We ran r²SCAN+rVV10 on the band of the bend of OH bonded to Si (one mode per cell) at the reacting site after the step O-HfCl(OH)2* + H2O → O-Hf(OH)3* + HCl (earlier: HfCl4 binds at O-H and loses Cl as HCl, then H2O replaces the grafted group's Cl with OH, releasing HCl (twice)) on α-cristobalite SiO2(101) with a single-silanol density of 4.9 nm⁻² (1.6 nm² cell) (remark: such values missed their lab check in r2SCAN+rVV10; the product may have lower forms) and found that its harmonic vibrational frequency is 1089 1/cm and its harmonic frequency with H replaced by D is 809 1/cm.